compound & space group & system & functional & remark & ionization energy [eV] & lab value \\
\hline
Cu2TeSe3 & Cc & (010) surface, 17.1 Å film & WC & - & 4.8 & - \\
Pb2SnS3 & Imm2 & (100) surface, 8.3 Å film & SCAN & - & 4.7 & - \\
Al2InAs3 & No. 31 & (100) face, 8.2 Å thick film & PBEsol & - & 5.3 & - \\
BiCdS2Cl & No. 12 & (110) face, 11.3 Å thick film & LDA & - & 6.2 & - \\
Hg2SnSiAs4 & I-4 & (100) surface, 15.0 Å film & HISS & - & 5.2 & - \\
MgO & No. 186 & (11-20) face, 4.9 Å thick film & TM & - & 5.3 & MgO (Fm-3m): ionisation energy = 6.7 eV (MIES) \\
PbSe2 & No. 205 & (110) face, 5.1 Å thick film & HSE06 & - & 5.1 & - \\
CdPb2STe2 & No. 164 & (11-20) face, 4.3 Å thick film & EV93 & - & 4.6 & - \\
ZnMg4Se5 & No. 160 & (11-20) face, 8.3 Å thick film & r2SCAN & - & 6.3 & - \\
Sn3PtS8 & R-3m & sheet, 2 layers & rev-vdW-DF2 & - & 6.6 & - \\
AuSrP & No. 36 & (100) face, 12.0 Å thick film & HSE06 & - & 4.5 & - \\
CdSr2PAs & No. 36 & (110) face, 12.6 Å thick film & HISS+SOC & - & 3.2 & - \\
ZnHgSSe & No. 17 & (110) face, 8.1 Å thick film & HSE06 & - & 6.2 & - \\
InS & - & sheet & r2SCAN & - & 6.6 & - \\
CrSeI & No. 59 & atomically thin sheet, 3 ML & HSEsol & - & 6.1 & - \\
Rb5H3Cl2 & C2/m & (010) surface, 8.7 Å film & PBEsol & doubtful: the cells may differ in a second way, such as a distortion that only some of them made, so their differences needn't come from the stated change & 3.5 & - \\